Computed values

crystal & symmetry & method & remark & ΔE$_f$ [eV atom⁻¹] \\
\hline
lead titanium chloride (PbTiCl$_6$) & Pmma & LDA & doubtful: it includes the strain energy of another functional's geometry & -1.30 \\
titanium tantalum silicide (Ti$_3$TaSi$_8$) & Cm & LDA & doubtful: it includes the strain energy of another functional's geometry & -0.59 \\
B$_4$Ge & R$\bar{3}$m & r²SCAN & - & 0.33 \\
Ge$_4$C & C2/m & PBEsol & - & 0.36 \\